First-principles data

RPBE gives a (001) slab of tetragonal HfTa2Hg intermetallic (#129) an adsorption energy of H by RPBE of 0.42 eV, an adsorption energy of OH by RPBE of 0.73 eV and an adsorption energy of H less that of OH by RPBE of -0.31 eV.
hybrid DFT (HSE06) predicts that hexagonal La3CdAlS7 (lanthanum cadmium aluminum sulfide) (#173) has a theoretical least direct gap of 3.37 eV and a theoretical band gap with spin-orbit coupling of 3.26 eV.
DFT (r2SCAN) predicts that CoSn2Ge (Cmce) has a bulk modulus of 74 GPa.
r2SCAN+rVV10 gives the (001) surface of AgIn3Sb2Te2 (P-4m2) an ionization potential of 5.39 eV.
r2SCAN+U predicts that Cd2CoTeO6 (P21/c) has a largest atomic moment of 2.62 μB, a magnetisation of 0.00 T and a lead of parallel spins over the best other order of -4 meV per magnetic atom.
DFT (r2SCAN) gives cubic LiLa4Tl3 intermetallic (#229) a largest atomic moment of 0.21 μB, a magnetisation of 0.08 T, a size of the spin polarisation at Fermi level of 31 % and a lead of parallel spins over the best other order of 17 meV per magnetic atom.
DFT (r2SCAN) predicts that hexagonal KGa11O17 (potassium gallium oxide) (#194) has a bulk modulus of 149 GPa.
DFT (r2SCAN) predicts that triclinic MgGe28MoTe6Se24 (#1) has a bulk modulus of 24 GPa.
DFT (r2SCAN) gives a monoclinic ThSiO4(010) slab (#14) a surface energy of 0.91 J/m².
r2SCAN+rVV10, averaged at 300 K gives LiZnSnSbO6 (R3) a mean hole mass of 3.14 mₑ.
DFT (r2SCAN) predicts that tetragonal Ti6Ni17Ge7 (titanium nickel germanide) (#107) has a volume of 12.2 Å³ per atom.
HSEsol gives monoclinic Cs4Cu2Mg2Ga2Se5S3 (#5) a theoretical least direct gap of 2.30 eV, a density of 4.68 g/cm³ and an energy above competing phases of 63 meV/atom.